DFT results

At the r2SCAN meta-GGA level, Y2NiRhGa4 (Amm2) shows a reflectance (450 nm) of 46 %, a reflectance (550 nm) of 53 %, a reflectance (633 nm) of 59 % and a reflectance (650 nm) of 58 %. According to r2SCAN meta-GGA, Ni4Ga3Ge (R3) has a bulk modulus of 164 GPa.